r2SCAN+rVV10 run on Ruddlesden-Popper Ca4Sn3O10, stress-free (remark: not checked against measurements; the Ruddlesden-Popper cell can't hold tilts that may lower it) finished: energy relative to 3 perovskite CaSnO3 + 1 rock-salt CaO = 219.9 meV per formula unit